## amorphous InGaZnO4 of low density (5.24 g/cm³), O atom (bonded to 2 In, 1 Ga and 1 Zn; 3.83 Å from the defect) at an O vacancy (charge +2; the missing O was bonded to 1 In, 1 Ga and 1 Zn; nearest metals In at 2.6 Å, Zn at 2.9 Å and Zn at 3.4 Å)
DFT-r2SCAN results
remark: such values missed their lab check; a learned potential made the glass; includes a lasting rearrangement of the glass
¹⁷O quadrupole coupling constant (C_Q): 5.54 MHz
quadrupolar asymmetry: 0.49